DFT (PBEsol) run on CuGeTe (space group Pmn21) finished: V/N = 20.5 Å³ per atom
PET-MAD-S 1.6 (machine-learned potential) run on ordered Sc0.5In0.5N (space group I41/amd, tetragonal), 2.5 GPa finished: V/N = 11.8 Å³ per atom
DFT (PBEsol) run on Ag2Zn3Sr (space group P6/mmm, hexagonal) finished: room-temperature resistivity = 13.3 micro-ohm cm
DFT (PBEsol) run on CsRbP2F8 (space group C2) finished: E_f = -2.53 eV per atom